Calculated properties

Formula & System & Functional & Remark & Result \\
\hline
dissociation of star-shaped C4* into CCC* and C* on Mo(110) & star-C4: three bare carbon atoms around a fourth & harmonic transition-state theory on rev-vdW-DF2 & this method missed its lab check on barriers & 200 °C forward rate constant, log10(k/s⁻¹) 10.3; 300 °C forward rate constant, log10(k/s⁻¹) 10.8; 400 °C forward rate constant, log10(k/s⁻¹) 11.2; log10(k_rev/s⁻¹) at 300 °C, per site at unit coverages -3.2 \\
CCN(ads) → C2(ads) + N(ads) on Si-terminated NbSi2(10-12) & - & harmonic transition-state theory on RPBE//rev-vdW-DF2 & the surface itself rearranges & 200 °C forward rate constant, log10(k/s⁻¹) 1.7; 300 °C forward rate constant, log10(k/s⁻¹) 3.7; 400 °C forward rate constant, log10(k/s⁻¹) 5.2; log10(k_rev/s⁻¹) at 300 °C, per site at unit coverages 1.9 \\
the reaction OOH* → O2* + H* on Cu(111) & - & harmonic transition-state theory on rev-vdW-DF2 & this method missed its lab check on barriers & 200 °C forward rate constant, log10(k/s⁻¹) 1.2; 300 °C forward rate constant, log10(k/s⁻¹) 3.2; 400 °C forward rate constant, log10(k/s⁻¹) 4.7; log10(k_rev/s⁻¹) at 300 °C, per site at unit coverages 6.9 \\
SiCl2CH3(a) → CH3(a) + SiCl2(a) at the Si-terminated NiSi2(111) surface & - & harmonic transition-state theory on optB88-vdW//rev-vdW-DF2 & the same calculation in rev-vdW-DF2 missed its lab check on barriers & 200 °C forward rate constant, log10(k/s⁻¹) -6.6; 300 °C forward rate constant, log10(k/s⁻¹) -3.2; 400 °C forward rate constant, log10(k/s⁻¹) -0.9; log10(k_rev/s⁻¹) at 300 °C, per site at unit coverages -1.5 \\
formation of Al(CH3CH(CH2)CH3)Cl* and Cl* from Al(CH3CH(CH2)CH3)Cl2* on the RuAl(100) surface terminated by aluminum & - & harmonic transition-state theory on r2SCAN+rVV10//rev-vdW-DF2 & the same calculation in rev-vdW-DF2 missed its lab check on barriers & 200 °C forward rate constant, log10(k/s⁻¹) 6.4; 300 °C forward rate constant, log10(k/s⁻¹) 7.5; 400 °C forward rate constant, log10(k/s⁻¹) 8.4; log10(k_rev/s⁻¹) at 300 °C, per site at unit coverages 12.2; log10 of the fraction of gas-phase collisions with the surface that lead to reaction at 300 °C 0.0 \\
surface reaction TaCl(ads) → Ta(ads) + Cl(ads) on Si-terminated TaSi2(10-12) & - & harmonic transition-state theory on r2SCAN+rVV10//rev-vdW-DF2 & the same calculation in rev-vdW-DF2 missed its lab check on barriers & 200 °C forward rate constant, log10(k/s⁻¹) -6.4; 300 °C forward rate constant, log10(k/s⁻¹) -3.1; 400 °C forward rate constant, log10(k/s⁻¹) -0.9; log10(k_rev/s⁻¹) at 300 °C, per site at unit coverages 9.0 \\
TaN(10-11) surface reaction Ta(NH2)Cl5* → Ta(NH)Cl5* + H* (ε phase, N-terminated slab) & - & harmonic transition-state theory on optB88-vdW//rev-vdW-DF2 & the same calculation in rev-vdW-DF2 missed its lab check on barriers & 200 °C forward rate constant, log10(k/s⁻¹) 8.7; 300 °C forward rate constant, log10(k/s⁻¹) 9.4; 400 °C forward rate constant, log10(k/s⁻¹) 10.0; log10(k_rev/s⁻¹) at 300 °C, per site at unit coverages -7.1 \\
the reaction CH3NH* → CH3* + NH* on Si-terminated ZrSi2(021) (axes c < a < b) & - & harmonic transition-state theory on optB88-vdW//rev-vdW-DF2 & the same calculation in rev-vdW-DF2 missed its lab check on barriers & 200 °C forward rate constant, log10(k/s⁻¹) -8.9; 300 °C forward rate constant, log10(k/s⁻¹) -5.0; 400 °C forward rate constant, log10(k/s⁻¹) -2.2; log10(k_rev/s⁻¹) at 300 °C, per site at unit coverages -13.1 \\